First-principles data

Formula; Symmetry; System; Method; Remark; Electron affinity [eV]
GaAlSSe2; Cc; (010) surface, 17.2 Å film; HSE06; -; 3.54
HfS2Te2Zr; -; two-dimensional crystal; LAK; -; 4.79
monoclinic BrLiO2Po(001); P2_1/m; 21.5-Å-thick slab; r2SCAN+D3(BJ)-ATM; -; 3.89
MnSn4Te5; I4; (110) surface, 6.9 Å film; PBEsol; not the ground state; 3.51
hexagonal Be3N2(10-10); P6_3/mmc; 4.9-Å-thick slab; PBEsol; -; 2.26
tetragonal Ag2BeS4Sn(100); I-4; 14.1-Å-thick slab; r2SCAN; -; 3.93
Na3CrO4; -; (100) film, about 10 Å thick (on the ordered crystal's own axes), with Se for the outermost O; HSE06; doubtful; 4.50
rhombohedral Ga3In2PSb4(11-20); R3m; 6.5-Å-thick slab; rev-vdW-DF2; -; 4.56
SrNiF4; -; (010) film, about 7 Å thick (on the ordered crystal's own axes), with Cl for the outermost F; HSE06; -; 3.66
ZnAlNO; Pca21; (100) surface, 5.5 Å film; HSEsol; -; 2.86
RbKCdO2; I4mm; (110) surface, 11.3 Å film; LDA; -; 2.36
vacancy-ordered double perovskite Cl6Rb2Zr(111); Fm-3m; 5.8-Å-thick slab; HSE06; -; 2.77
KTcO3; P21/m; (001) surface, 6.5 Å film; PBEsol; -; 2.52
monoclinic CSi5Sn2(010); Cm; 3.9-Å-thick slab; HSE06; -; 4.10
tetragonal Br2Cl2MgRb2(100); I4/mmm; 10.0-Å-thick slab; r2SCAN; -; 1.41
monoclinic Ca2Ge3O8(110); C2/m; 10.3-Å-thick slab; r2SCAN; -; 3.13
BaMoO4; P21/m; (100) surface, 13.8 Å film; LDA; -; 2.23
MgCoO3; R-3; (0001) surface, 9.0 Å film; HISS; -; 6.50
tetragonal Ag2Br2Cl3Cs3(100); I4/mmm; 10.2-Å-thick slab; HSE06; -; 2.32
Mg4SeTe3; R3m; (11-20) surface, 6.7 Å film; HSEsol; -; 3.13
barite (BaO4S); -; (001) face, 10.7-Å-thick slab; HSE06; -; 0.97
monoclinic Ge2Si3Sn(010); Cm; H-terminated 6.0 Å slab; r2SCAN; -; 3.24
monoclinic IMgSbSe2(100); C2/m; 13.2-Å-thick slab; HSE06; -; 4.37
GeO6Pd2; -; As on the O site (As_O) (next to 2 Ge and 1 Pd) in a sheet, 1/30 substitution; PBEsol; doubtful; 6.48
trigonal Mg5P4Sr(11-20); P-3m1; 4.2-Å-thick slab; HSE06; -; 2.71
monoclinic CoPTe(010); P2_1/c; 5.8-Å-thick slab; PBEsol; -; 4.78
monoclinic Mo2SSe2Te; C2/m; two-dimensional crystal, 2-layer-thick film; HSE06+D3; -; 4.41
BeCd2SeTe2; Imm2; (010) surface, 8.5 Å film; HSE06; -; 3.48
orthorhombic Li2O3Zr(010); Cmmm; 14.2-Å-thick slab; vdW-DF-cx; -; 2.38
tetragonal As2BeGe(110); I-42d; 15.3-Å-thick slab; HSE06; -; 4.55
Pt2STe3; -; two-dimensional crystal; PBEsol; -; 4.30
PdAgO2; C2/m; (100) surface, 11.5 Å film; PBEsol; -; 4.18